{"formula": "ordered Mg0.125Cd0.875Te", "sg": "F-43m", "case": "Cd-on-Te antisite defect, site multiplicity 16, Wyckoff letter e, coordinates 0.62 0.62 0.62", "xc": "r2SCAN+rVV10 with HSE06 band edges", "ZPL position for hole capture by a center of charge +1 [eV]": 0.95, "relaxation energy for hole capture in charge state +1 [eV]": 0.29, "avg. phonon energy (h⁺ capture at q = +1) [meV]": 12, "classical barrier ΔE_b for non-radiative hole capture in the +1 charge state [eV]": 0.37, "emission peak energy for radiative hole capture in charge state +1 [eV]": 0.66, "emission FWHM at 300 K for hole capture in charge state +1 [eV]": 0.29}
{"formula": "Cd4CsAs3(102) slab", "sg": "P4/mmm", "case": "outermost layer Cd, subsurface Cd and As, from the bulk band edges", "xc": "r2SCAN+rVV10", "E_vac − E_CBM [eV]": 3.42}
{"formula": "BiIr2Ti2As", "sg": "Pm", "case": "Ti monovacancy, on the 1b lattice site at 0.61, 0.5, 0.88", "xc": "r2SCAN with HSE06 band edges", "remark": "further charges may be stable", "E(+/0) - E_VBM [eV]": 0.28, "E_CBM - E(+/0) [eV]": 0.96, "E(0/-) - E_VBM [eV]": 0.30, "E_CBM - E(0/-) [eV]": 0.94, "E(3-/4-) - E_VBM [eV]": 0.56, "E_CBM - E(3-/4-) [eV]": 0.68}
{"formula": "Nb4NiS8(0001) slab", "sg": "P63/mmc", "case": "outermost layer 4 S, subsurface 4 Nb", "xc": "DFT (r2SCAN)", "workfunction [eV]": 6.15}
{"formula": "Nb6Mg3O11(0001) slab", "sg": "P-3m1", "case": "outermost layer a half layer of Mg, subsurface Mg and 3 O, from the bulk band edges", "xc": "DFT (r2SCAN)", "IP [eV]": 3.33}
{"formula": "titanium monoboride(100) slab", "sg": "Pnma", "case": "outermost layer Ti, subsurface B", "xc": "DFT (r2SCAN)", "vertical relaxation of surface titanium (negative towards the centre of the slab) [Å]": -0.17}
{"formula": "4H-carborundum", "case": "vanadium incorporated on the C sublattice, 2a site at (0, 0, 0.19)", "xc": "DD-RSH-CAM", "emission linewidth at 300 K for electron capture by the +2 charge state [eV]": 0.40}
{"formula": "cadmium monosulfide", "sg": "P63mc", "case": "S self-interstitial", "xc": "r2SCAN+rVV10 with HSE06 band edges", "E(2+/+) - E_VBM [eV]": 0.24, "E_CBM - E(2+/+) [eV]": 1.95, "E(+/0) - E_VBM [eV]": 0.54, "E_CBM - E(+/0) [eV]": 1.64}
{"formula": "monoclinic hafnium(IV) oxide", "sg": "P21/c", "case": "Hf monovacancy neighboring Zr incorporated on the Hf sublattice", "xc": "hybrid DFT (HSE06)", "remark": "the host may rearrange around Zr_Hf–v_Hf(0)", "defect magnetic moment μ in the q = 0 state [μB]": 0}
{"formula": "zinc telluride", "sg": "F-43m", "case": "Ca interstitial migration, zinc-blende, doubly positive", "xc": "DFT (r2SCAN)", "migration barrier for 3D percolation [eV]": 1.37}
{"formula": "zirconium(IV) oxide", "case": "Fe interstitial migration, monoclinic, triply positive, unpaired electrons: 3", "xc": "RPA+ on HSE06's orbitals", "remark": "If the spin changes on the way, to 5 unpaired electrons, the barrier in r2SCAN could be as low as 2.87 eV; If the spin changes on the way, to 5 unpaired electrons, the barrier in HSE06 could be as low as 2.59 eV; this method missed its lab check", "migration energy along the [1 0 1] direction [eV]": 3.15}
{"formula": "BiGdO4", "sg": "C2/c", "xc": "DFT (r2SCAN)", "shortest Bi–O distance [Å]": 2.03, "shortest Gd–O distance [Å]": 2.32}
{"formula": "barium zinc oxide(130) slab", "sg": "Cmcm", "case": "outermost layer Zn, subsurface Ba", "xc": "DFT (r2SCAN)", "vertical relaxation of surface zinc (negative towards the centre of the slab) [Å]": -0.44}
{"formula": "tetragonal strontium magnesium molybdenum oxide", "case": "H interstitial", "xc": "r2SCAN with HSE06 band edges", "remark": "further charges may be stable", "ZPL position for hole capture by a center of charge 0 [eV]": 2.89, "relaxation energy for hole capture in charge state 0 [eV]": 0.84, "avg. phonon energy (h⁺ capture at q = 0) [meV]": 83, "lower limit of the Huang-Rhys parameter for hole capture at q = 0": 10.2, "classical barrier ΔE_b for non-radiative hole capture in the 0 charge state [eV]": 1.24, "emission peak energy for radiative hole capture in charge state 0 [eV]": 2.04}
{"formula": "C16H14CuO6", "sg": "P21/c", "xc": "r2SCAN+rVV10", "exfoliation energy per unit area [meV/Å²]": 12.3, "E_exfoliation [meV per atom]": 7, "single-layer ionisation potential [eV]": 5.12, "depth of the monolayer conduction band minimum below the vacuum level [eV]": 3.67}
{"formula": "sodium hydrogen phosphoramidate", "sg": "P63", "case": "N self-interstitial", "xc": "r2SCAN with HSE06 band edges", "emission FWHM at 300 K for hole capture in charge state -1 [eV]": 1.03}